Simulation summary

Crystal, Symmetry, System, Theory, Remark, Result
clean (110) surface of molybdenum, -, "one impact of a neutral 25 eV Xe atom, 0° off normal, aimed 0.1 Å from the uppermost Mo, initial line of flight 0.10 Å from top Mo and 1.47 Å from Mo at depth 2.1 Å, T_sub = 0 K, depth w.r.t. the uppermost host atom (+ below, − above)", r2SCAN molecular dynamics, "the total energy wasn't well conserved; one trajectory, not a mean", kinetic energy of the slab (at 1.3 fs) 0.00 eV; kinetic energy of the slab (at 11.6 fs) 0.00 eV; kinetic energy of the slab (at 22.3 fs) 0.00 eV; kinetic energy of the slab (at 33 fs) 0.01 eV; kinetic energy of the slab (at 44.2 fs) 0.47 eV; kinetic energy of the slab (at 52.2 fs) 6.68 eV
amorphous InGaZnO_x (In/Ga/Zn molar ratio 3/2/1), -, "13 non-hydroxyl O atoms (those within 4 Å of the defect) at interstitial H (charge +1; as a hydroxyl; nearest metals Ga at 2.5 Å, In at 2.6 Å, In at 2.8 Å, In at 3.1 Å and In at 3.3 Å)", DFT (r2SCAN), "not checked against measurements; a learned potential made the glass; without the cell's charged background, about 0.2 eV higher per unit of positive charge", mean initial-state O 1s binding-energy shift (relative to the same atoms without the defect) 0.14 eV
reaction RuCp2* → Ru(cyclo[CCHCHCHCH])(Cp)* + H* on Al-terminated RuAl(100) precovered with 14.9 Al per nm², -, 1.61 nm² surface supercell, rev-vdW-DF2, this method missed its lab check on clean surfaces' barriers; the layer is metastable; DFT didn't follow the whole path; it binds differently on the clean surface, "energy of the transition state less that on the clean surface, both relative to the gas -0.09 eV"
the aqueous cleavage of the Hf-O bond of HfF3-OHf(OH)3 (a cluster model of HfO2) by HF, -, "3 further explicit waters, etchant at 1 mol/L, a path on which the metal first binds the new group", LC-ωPBE-D3(BJ)/SMD//B3LYP-D4, "this method missed its lab check; the metal has fewer neighbors than in many solids, so may react far more easily than its film; the metal may hold too few waters; ωB97M-V's barriers on metals are below measured ones; forms with a further bridge, which can be much lower, were left out", "Gibbs energy barrier at 25 °C (largest rise from the reactants or any minimum reached first) 65.7 kJ/mol; log10 of the Eyring rate per bond in s⁻¹ (25 °C, 1 mol/L of etchant) 1.3"
amorphous indium gallium oxide with an atomic In:Ga ratio of 3:1, -, "O atom (bonded to 1 In and 2 Ga; 2.79 Å from the defect) at interstitial H (charge -1; as H on metal; nearest metals Ga at 1.6 Å, In at 2.4 Å, In at 3.1 Å, In at 3.3 Å and Ga at 3.6 Å)", HSE06 on r2SCAN geometries, "such values missed their lab check; a learned potential made the glass; usually not the lowest form at this charge; includes a lasting rearrangement of the glass; the sign means little, as η is near 1", quadrupole coupling C_Q of ¹⁷O -5.04 MHz
near-interface O vacancy in Al₂SiO₅/GaN(0001), -, "depth 4.8 Å in a-Al₂SiO₅ from interface 2 with the N face (0001̄) of GaN, site with 3 Al neighbours", hybrid DFT (HSE06), one site in one model; a metastable level; not converged with the cell's size; this method missed its lab check, transition level above valence band of GaN (+1/0) 2.98 eV; transition level below conduction band of GaN (+1/0) 0.23 eV; transition level above valence band of amorphous Al2SiO5 (+1/0) 3.86 eV; transition level below conduction band of amorphous Al2SiO5 (+1/0) 1.86 eV
surface reaction HCOOH_ads → CHOH_ads + O_ads on Ru(0001) with 2.0 × 10¹⁴ cm⁻² of preadsorbed CH₂CHCHCH₂, -, 1.02 nm² surface supercell, rev-vdW-DF2, this method missed its lab check on clean surfaces' barriers; any barrier to entering the layer is left out, energy of the transition state relative to the gas-phase reactant -0.07 eV
Na substituted at the Ru position in non-crystalline Ru₅₀Zr₅₀, -, averaged over sites, RPBE on r2SCAN geometries, not checked against measurements; a learned potential made the glass; sites were chosen for an easy hop of the host's atom, binding energy to a neighbouring Ru vacancy (positive if they attract) 0.36 eV
GaN(0001) with its top Ga layer fully capped by OH and H₂O in a 3:1 ratio, -, "In atom (in C2H6In; bonded to 2 C, and to 2 O of the surface) of the adsorbed product of the step O-H* + InMe3 → O-InMe2* + CH4, coverage 0.95 × 10¹⁴ cm⁻²", r2SCAN+rVV10, "the slab has an unscreened polarization field; the surface is metastable, as it has a lower form; the product may have lower forms", shortest bond length In-C 2.16 Å; longest bond length In-C 2.19 Å; shortest bond length In-O (to the surface) 2.19 Å; longest bond length In-O (to the surface) 2.23 Å; height above the adsorbate-free surface's top heavy atom 1.5 Å
rhenium (Re), P6₃/mmc, brittle cleavage parallel to the (101̄0) crystallographic plane, DFT (r2SCAN), "this method missed its lab check; in r2SCAN the structure is unstable, or nearly so, even before it's strained; leaves out plastic flow and lattice trapping", Griffith mode-I fracture toughness (lowest over the crack front's directions) 1.77 MPa m^0.5; Griffith mode-I fracture toughness (highest over the crack front's directions) 1.81 MPa m^0.5
"Si(100)-(2×1), with one NH2 and one H on each dimer, and every NH2 on the same side of the row", -, "band of the Si-N stretch of NH2 bonded to Si (2 modes per cell) at the reacting site after the step N-H* + SiMe3(NMe2) → N-SiMe3* + HNMe2, 1.2 nm² cell", r2SCAN+rVV10, the product may have lower forms, mean length of the stretching bonds 1.751 Å; Cartesian force constant between the bond's two atoms (along the bond) 18.9 eV/Å²
InP (space group F-43m) doped with 3.1×10²⁰ cm⁻³ Al occupying 1.56% of the In sublattice, -, "ordered neutral dopants, r2SCAN+rVV10 lattice parameters of the pristine host, spin-orbit coupling neglected", DFT (r2SCAN), not checked against measurements, "dopant scattering potential for electrons (rms matrix element times cell volume, between states 0.93 Å⁻¹ apart and 0.88 eV from the band edge) 24 eV Å³"